{"compound": "In₃GaAs₃Sb", "space_group": "Pmm2", "system": "neutral As on the Sb site, 32-atom supercell", "method": "HSE06", "calculated widest band gap in the vicinity of the Fermi level [eV]": 0.226, "calculated HOMO-LUMO energy gap ΔE_HL [eV]": 0.226}
{"compound": "InGaAl₂O₆", "space_group": "R-3", "system": "neutral Ga on the Al site, 40-atom supercell", "method": "B1WC", "calculated widest band gap in the vicinity of the Fermi level [eV]": 4.623, "calculated HOMO-LUMO energy gap ΔE_HL [eV]": 4.623}
{"compound": "Ag₂HgSiS₄", "space_group": "Pmn2₁", "system": "Au atom occupying a Hg lattice site, substitution level 1/4", "method": "vdW-DF3-opt1", "calculated widest band gap in the vicinity of the Fermi level [eV]": 0.628, "calculated HOMO-LUMO energy gap ΔE_HL [eV]": 0.000}
{"compound": "Ba₂SH₂", "space_group": "P-3m1", "system": "Sb atom occupying a S lattice site, substitution level 1/6", "method": "r2SCAN50", "remark": "doubtful", "calculated widest band gap in the vicinity of the Fermi level [eV]": 3.259, "calculated HOMO-LUMO energy gap ΔE_HL [eV]": 3.259}
{"compound": "Si₆Ge₅Sn", "space_group": "P-4m2", "method": "HISS", "calculated widest band gap in the vicinity of the Fermi level [eV]": 0.868, "calculated HOMO-LUMO energy gap ΔE_HL [eV]": 0.868}
{"compound": "B₂NP", "space_group": "P-4m2", "system": "C atom occupying a N lattice site, substitution level 1/16", "method": "OFR2", "calculated widest band gap in the vicinity of the Fermi level [eV]": 1.248, "calculated HOMO-LUMO energy gap ΔE_HL [eV]": 0.000}
{"compound": "Ga2PAs", "space_group": "Pmc21", "system": "Al substituting for Ga (site 4 of 4), 6.25% Al", "method": "HSE06", "calculated widest band gap in the vicinity of the Fermi level [eV]": 1.954, "calculated HOMO-LUMO energy gap ΔE_HL [eV]": 1.954, "measured": "undoped GaP0.5As0.5 (alloy, F-43m): band gap 2.05 eV"}
{"compound": "La₂NiPtO₆", "space_group": "P2₁/c", "system": "neutral vacant O site (site 3 of 3), 40-atom supercell", "method": "HSE06", "calculated widest band gap in the vicinity of the Fermi level [eV]": 2.583, "calculated HOMO-LUMO energy gap ΔE_HL [eV]": 2.583, "net magnetic moment of the simulation cell (spin only) [μ_B]": 8, "maximum spin magnetic moment on a single atom [μ_B]": 1.718}